First-principles data

## Sr4MgO5 (strontium magnesium oxide) (I4/mmm)
HSE06 hybrid DFT results
theoretical energy band gap: 4.64 eV

## Ag2Pb2S3 (silver lead sulfide) (C2/m)
GGA-PBEsol results
theoretical energy band gap: 0.20 eV

## ZnSiP2 (Pna21)
sX-LDA results
theoretical energy band gap: 1.87 eV
measured: ZnSiP2 (I-42d): band gap = 2.13 eV (77 K, pseudodirect, possibly indirect or defect-related; E perpendicular to c, absorption)

## Li2HgSe (lithium mercury selenide) (Fm-3m)
M06-SX results
theoretical energy band gap: 0.35 eV

## Ca3NBi (P6_3/mmc)
r²SCAN50 results
theoretical energy band gap: 2.92 eV

## Sr2PtPd3 (R-3m)
DFT-LDA results
theoretical energy band gap: 0.00 eV

## Be2Cd2SeTe3 (Amm2)
GGA-PBEsol results
theoretical energy band gap: 1.03 eV

## Ti2TaAl3 (P2/m)
HSE06 hybrid DFT results
theoretical energy band gap: 0.00 eV

## intermetallic LaCuPt2Zn2 (Cccm)
vdW-DF3-opt1 results
theoretical energy band gap: 0.00 eV

## intermetallic LuZn (Pm-3m), cell parameters taken from ScZn
AM05 results
theoretical energy band gap: 0.00 eV

## Sc3In3Ga2N8 (scandium indium gallium nitride) (P2/m), +2.4% biaxial strain parallel to (010)
HSE06 hybrid DFT results
theoretical energy band gap: 2.03 eV

## HfTa2Pt2S10 (hafnium tantalum platinum sulfide) (C2/m), -1.5% biaxial strain parallel to (100)
r2SCAN meta-GGA results
theoretical energy band gap: 0.00 eV

## ordered Au5Sn0.5Ge0.5 (P-1)
GGA-PBEsol results
theoretical energy band gap: 0.00 eV

## In3AlP3As (Amm2), +2.4% biaxial strain in the (010) plane
HSE06 hybrid DFT results
theoretical energy band gap: 1.17 eV

## aluminum thiophosphate (AlPS4) (I-4), +1.5% biaxial strain parallel to (001)
HSE06 hybrid DFT results
theoretical energy band gap: 3.60 eV

## MgZnGe2As4 (I-4)
r²SCAN-L results
theoretical energy band gap: 0.59 eV